{"compound": "GaN(0001) with 0.75 ML OH and 0.25 ML H2O together capping every top Ga atom", "system": "surface Ga atom (bonded to 3 N, and to Cl of the adsorbate; 1.9 Å below the adsorbate-free surface's top heavy atom) beside reacted SiMe3Cl (split into C3H10OSi (with OH from the slab, with no bond to the surface) and Cl (on Ga)), coverage 0.95 × 10¹⁴ cm⁻²", "method": "PBEsol ΔSCF on r2SCAN+rVV10 geometries", "remark": "its lab check passed, but had no case like this; the slab has an unscreened polarization field; the surface is metastable, as it has a lower form; the slab's own field lowers the top's lines by roughly 0.2 eV against the substrate's; its calibration, in a metal, may not carry over; other products may be lower", "Ga 2p3/2 core ionization energy (relative to the vacuum level of the surface with no adsorbate, calibrated using one experimental peak) [eV]": 1122.13}
{"compound": "rearranged F-containing amorphous Al2O3 after adsorption of 7.2 HF/nm²", "system": "removal of one surface atom as H2O(g), 1.11 nm² surface cell", "method": "rev-vdW-DF2//r2SCAN+rVV10", "remark": "not checked against measurements; a rebuilt layer, which a real surface needn't reach; an upper bound; one patch of a glass that a learned potential made", "minimum removal energy over the sites sampled, any ligands coming from the surface [eV]": 1.26}
{"compound": "aqueous [Hf(C2H3O2)2(OH)4]²⁻", "system": "pentagonal bipyramidal, singlet, ligand bound by 3 carboxyl O; ligand, in any protonation state: acetate", "method": "ωB97M-V/SMD//B3LYP-D4 with 12 explicit outer waters", "combined IAO charge of all outer-sphere H2O molecules [e]": -0.71}
{"compound": "the second intermediate in the aqueous cleavage of the Zr-O bond of Zr(OH)3-OZr(OH)3 (a cluster model of ZrO2) by HF2⁻", "system": "6 further explicit waters, etchant at 1 mol/L, a path on which the metal first binds the new group; at this point: with the bond whole and a new group other than water on the metal", "method": "ωB97M-V/SMD//B3LYP-D4", "Zr-O Wiberg bond order (bond to the leaving group)": 0.42, "partial charge on the central Zr from IAO population analysis [e]": 1.77, "leaving-oxygen IAO charge [e]": -0.81}